Computed values

Formula; Symmetry; Functional; Result
Rh2ZnSi; P4/mmm; DFT (r2SCAN); "theoretical density 9.585 g/cm3; avg. NN distance rNN 2.522 Å; lattice parameter along the a axis 2.873 Å; c-axis lattice parameter 6.281 Å; mean distance between the silicon site and the 8 closest atoms 2.473 Å"
GaInAsP; I212121, #24; MS1; theoretical lowest direct bandgap 0.825 eV